DFT results

Hf2BBi [P63/mmc] / DFT-PBEsol / volume: 18.8 Å^3/atom
Ca2Hf7O16 [R-3] / DFT-r2SCAN / mass per unit volume: 8.64 g/cm3 / energy relative to competing phases: 3 meV/atom / cohesive energy: 7.51 eV atom⁻¹; vs lab value: density = 8.346 g/cm³ (powder)
K2SnSe3(11-1) surface [P21/c] / DFT-r2SCAN / surface energy σ: 0.25 J m⁻²
cubic Cs2HfBr6 / DFT-r2SCAN / net magnetization: 0.00 μB per atom